Calculated properties

Within r2SCAN, the (411) facet of Ni4Si7Ti4 (space group I4/mmm) (NM calculation) is found to have a surface energy per unit area of 2.12 J m-2.

Within r²SCAN+rVV10, the (11-20) facet of AsGa3O7 (space group R3m) is found to have a surface energy per unit area of 1.88 J m-2.

Within r2SCAN, the (001) surface of La3Ge2Cl (space group Immm) is found to have a surface energy per unit area of 0.78 J m-2.

Within r2SCAN, the (101) facet of Ag2S (space group P212121) is found to have a surface energy per unit area of 0.35 J m-2.

Within r2SCAN, the (100) facet of MgN2Zr (space group I41/amd) is found to have a surface energy per unit area of 1.31 J m-2.

Within r2SCAN, the (001) surface of Pt5HgP (space group P4/mmm) is found to have a surface energy per unit area of 1.33 J m-2.

The (101) facet of Ir2Si2Th (space group P4/nmm) was studied in r2SCAN, where its surface energy per unit area equals 1.90 J m-2.

Within r2SCAN, the (112) surface of Ta4NiAl (space group P4/mcc) (no spin) is found to have a surface energy per unit area of 2.71 J m-2.

Within r2SCAN, the (102) facet of Al2Cu2NbTa (space group Amm2) is found to have a surface energy per unit area of 2.46 J m-2.

Within r2SCAN, the (321) surface of Zr5Al3 (space group I4/mcm) is found to have a surface energy per unit area of 1.83 J m-2.

Within r2SCAN, the (103) surface of MgFeCo (space group Imma) is found to have a surface energy per unit area of 1.78 J m-2.

The (11-21) facet of Bi7Rh12Sr2 (space group P-6) was studied in r2SCAN (remark: perhaps lowered by a distortion), where its surface energy per unit area equals 0.98 J m-2.